amorphous InGaZnO4 of low density (5.24 g/cm³), Zn atom (bonded to 5 O at 1.96 to 2.22 Å), defect-free, quenched sample 3 by LAK on r2SCAN geometries (remark: such values missed their lab check; a learned potential made the glass) -> nuclear quadrupole coupling constant C_Q of ⁶⁷Zn 24.3 MHz